First-principles data

Formula; System; Theory; Remark; Result
amorphous InGaZnO4 of low density (4.75 g/cm³); "O atom (bonded to 1 Ga and 3 Zn; 3.24 Å from the defect) at interstitial H (charge -1; as a hydroxyl; nearest metals Ga at 2.4 Å, Ga at 2.5 Å, Zn at 2.5 Å, Zn at 3.2 Å and In at 3.4 Å)"; DFT (r2SCAN); "such values missed their lab check; a learned potential made the glass; metals trap two of the electrons, and in HSE06 such forms are almost never as stable as charge +1; includes a lasting rearrangement of the glass"; "¹⁷O QCC (C_Q) -1.99 MHz; EFG asymmetry parameter η 0.36"
a-SiO2 (4.1 OH/nm²); "reaction Mo(CO)6 → Mo(CO)5* + CO at a full inhibitor layer of butylphosphonic acid (bound by BuPO3H2 + OH* → PC4H10O3* + H2O; 3.4 per nm²), 1.45 nm² cell"; optB88-vdW//r2SCAN+rVV10; "not checked against measurements; from a constrained structure, not a true saddle; one patch of a glass that a learned potential made; the slab has a lower form"; "apparent barrier (transition state vs. separated reactants) 1.47 eV; barrier height measured from the adsorbed state 2.49 eV; change in transition-state energy due to the inhibitor (inhibited − uninhibited, most favorable site on each) 1.33 eV"